According to DD-r2SCAN, rhenium on the silicon site (Re_Si) in 4H-SiC (Si_h site, net magnetic moment 1 μB when the charge is 0 and 0 μB when it is -1) (remark: such values missed their lab check) has a vertical photoluminescence energy for electron capture at charge 0 of 0.45 eV, a vertical absorption energy for exciting an electron from the defect at charge -1 to the conduction band of 0.92 eV, a photon energy of vertical emission on hole capture at charge -1, if radiative of 2.58 eV and a vertical photoionisation energy for hole release from charge state 0 of 3.05 eV.
At the DD-r2SCAN level, tellurium on the oxygen site (Te_O) in monoclinic HfO2 in #14 (O site in a shell of 4 Hf, mean radius 2.20 Å, charge states +3 and +2 with net moments of 1 μB and 0 μB respectively, the +2 state being metastable) (remark: it has rearranged away from the named sites; one charge is never the lowest (negative U); such values missed their lab check) shows a vertical photoluminescence energy for electron capture at charge +3 of 2.37 eV and a vertical absorption energy for exciting an electron from the defect at charge +2 to the conduction band of 4.99 eV.
At the HISS level, Ag on Si's site next to interstitial H in diamond cubic Si in Fd-3m (net spin 1 μB at charge +1 and 2 μB at charge 0) (remark: the spin is unsure; such values missed their lab check) shows a vertical photoluminescence energy for electron capture at charge +1 of 1.02 eV, a vertical absorption energy for exciting an electron from the defect at charge 0 to the conduction band of 1.27 eV, a photon energy of vertical emission on hole capture at charge 0, if radiative of 0.15 eV and a vertical photoionisation energy for hole release from charge state +1 of 0.40 eV.
At the r²SCAN level, Al on Si's site in α-quartz SiO2 in P3221 (net spin 1 μB at charge 0 and 0 μB at charge -1) (remark: such energies were too low in their lab check) shows a vertical photoluminescence energy for electron capture at charge 0 of 5.13 eV and a vertical photoionisation energy for hole release from charge state 0 of 1.48 eV.
At the HISS level, interstitial titanium (Ti_i) in beta-Si3N4 (μ_tot(q = 0) = 2 μB, μ_tot(q = -1) = 1 μB, q = 0 in a metastable atomic configuration) (remark: one charge is never the lowest (negative U); such values missed their lab check) shows a vertical photoluminescence energy for electron capture at charge 0 of 1.38 eV, a vertical absorption energy for exciting an electron from the defect at charge -1 to the conduction band of 3.21 eV, a photon energy of vertical emission on hole capture at charge -1, if radiative of 3.42 eV and a vertical photoionisation energy for hole release from charge state 0 of 5.25 eV.
According to HSE06, Cr on Ga's site in β-Ga2O3 in C2/m (on the Ga site with 6 O neighbours at a mean 2.00 Å, net spin 2 μB at charge +1 and 3 μB at charge 0) (remark: the host also self-traps holes; such energies were too low in their lab check) has a photon energy of vertical emission on hole capture at charge 0, if radiative of 0.29 eV and a vertical photoionisation energy for hole release from charge state +1 of 2.18 eV.
At the HSE06 level, cadmium on the aluminum site (Cd_Al) in α-Al2O3 (net magnetization 1 μB (q = 0), 0 μB (q = -1)) (remark: such energies were too low in their lab check) shows a vertical photoluminescence energy for electron capture at charge 0 of 5.90 eV, a vertical absorption energy for exciting an electron from the defect at charge -1 to the conduction band of 7.64 eV, a photon energy of vertical emission on hole capture at charge -1, if radiative of 0.47 eV and a vertical photoionisation energy for hole release from charge state 0 of 2.22 eV.
At the HISS level, interstitial platinum (Pt_i) in Ga1 N1 (net magnetization 1 μB (q = +1), 0 μB (q = 0)) (remark: such values missed their lab check) shows a vertical photoluminescence energy for electron capture at charge +1 of 1.60 eV, a vertical absorption energy for exciting an electron from the defect at charge 0 to the conduction band of 3.19 eV, a photon energy of vertical emission on hole capture at charge 0, if radiative of 0.87 eV and a vertical photoionisation energy for hole release from charge state +1 of 2.46 eV.
According to HISS, rhodium on the zirconium site (Rh_Zr) in monoclinic ZrO2 in #14 (μ_tot(q = -4) = 1 μB, μ_tot(q = -5) = 0 μB, q = -5 in a metastable atomic configuration) (remark: one charge is never the lowest (negative U); it has rearranged away from the named sites; a lower electronic state was found; the host also self-traps holes; such values missed their lab check) has a photon energy of vertical emission on hole capture at charge -5, if radiative of 4.50 eV.